Computed values

| compound | space group | case | functional | result |
|---|---|---|---|---|
| Ga2 Mn1 Ni3 | P-3m1 | +1.5% biaxial strain in the (0001) plane | PBEsol | volume 12.0 A^3/atom |
| GaAlB3N5 | R3m | +1.5% biaxial strain in the (0001) plane | r2SCAN | E_strain 6.828 meV/atom; direction-averaged in-plane stress σ_ip (positive for tension) 9.020 GPa |
| Nb1 Ta2 W2 | I4mm | - | PBEsol | volume 16.7 A^3/atom |
| SnPbGe3Si3 | Pm | -1.6% biaxial strain in the (001) plane | PBEsol | wavenumber of the lowest-lying optical phonon at the Brillouin zone centre (negative if imaginary) 31.97 cm^-1 |